formula, theory, remark, E_ads (free-atom reference) after it has entered or rearranged the surface [eV]
single W adatom on a coherently strained Cu bilayer on a substrate of Rh(111), DFT (PBEsol), "the same calculation in r2SCAN+rVV10 missed its lab check on metal adatoms; a lower site may have been missed; functionals disagree on its spin; the added element's arrangement is assumed; one such structure, met by chance", -6.165
single Ru adatom at a type-A step edge (square microfacet) of Mg(0001), r2SCAN+rVV10, "this method missed its lab check on metal adatoms; one such structure, met by chance", -5.918
"Mo single adatom on one-layer WS2, 3% biaxial stretch", r2SCAN+rVV10, "this method missed its lab check on metal adatoms; one such structure, met by chance", -1.987
"single Hf adatom on NH-covered TiN(111) (θ_NH = 1 ML, occupying the next N layer's sites)", r2SCAN+rVV10, "this method missed its lab check on metal adatoms; an idealized termination; one such structure, met by chance", -7.585
a single Ru adatom on bare rutile TiO2(110), r2SCAN+rVV10, "this method missed its lab check on metal adatoms; may depend on the cell and k-mesh; depends on the slab's thickness; one such structure, met by chance", -2.887
single W adatom on Cu(111) covered by one pseudomorphic Ir layer, r2SCAN+rVV10, "this method missed its lab check on metal adatoms; the added element's arrangement is assumed; one such structure, met by chance", -6.752
a single Ti adatom at a close-packed step of Au(100), r2SCAN+rVV10, "this method missed its lab check on metal adatoms; probably depends on the cell's size; one such structure, met by chance", -5.496